DFT results

We ran LDA on perovskite-type SrTiO3 in which barium replaces 4 of the strontium atoms in 8 formula units (one quasi-random cell, (001) film at 0% biaxial strain, space group Cc, pseudocubic axes a ≤ b, single domain at 0 K and fixed strain) (remark: the same calculation in r2SCAN+rVV10 missed its lab check; functionals disagree over twofold along one direction; for one orientation of the dopants; the cell is polar, so this may be a frozen ferroelectric's response; omits the quantum motion that keeps real SrTiO3 non-polar) and found that its directionally averaged static relative permittivity ε_r is 263, its out-of-plane static dielectric constant is 248, its static relative permittivity along the a axis is 270, its static permittivity ε_b is 270 and its static relative permittivity along the c axis is 248.
We ran LDA on perovskite-type CaTiO3 in which tin replaces 1 of the titanium atoms in 8 formula units (stress-free, space group P1, pseudocubic axes a ≤ b ≤ c, single domain at 0 K and fixed strain) (remark: the same calculation in r2SCAN+rVV10 missed its lab check; functionals disagree on how polar it is; r2SCAN+rVV10 overestimates undoped CaTiO3's permittivity) and found that its directionally averaged static relative permittivity ε_r is 700, its static relative permittivity along the a axis is 197, its static permittivity ε_b is 660 and its static relative permittivity along the c axis is 1240.
We ran GGA-PBEsol on polar orthorhombic (Pca21) ZrO2 with Gd on 6.25% of the cation sites, Si on 3.12% of the cation sites and compensating vacancies on 1.56% of the O sites (stress-free, one quasi-random Zr29Gd2SiO63 cell) and found that its direction-averaged clamped-strain static permittivity is 28.7, its static dielectric constant along the long a axis at fixed strain is 23.0, its ε_22^S (static) is 29.7 and its ε_cc(0) at fixed strain, c being the polar axis is 33.4.
When tetragonal (P42/nmc) Hf0.5Zr0.5O2 with Ti on 6.25% of the cation sites (stress-free, one quasi-random Hf15Zr15Ti2O64 cell) is calculated with HSE (remark: the same calculation in r2SCAN+rVV10 missed its lab check; the tetragonal cell is distorted, and is tetragonal only on average; the cell is held, and may deform if free; functionals disagree widely), the direction-averaged clamped-strain static permittivity is 47.1, the smallest eigenvalue of the static ε_r tensor at zero strain change is 18.4, the middle eigenvalue of the static dielectric tensor at fixed strain is 57.7 and the maximum principal static dielectric constant, strain-clamped is 65.2.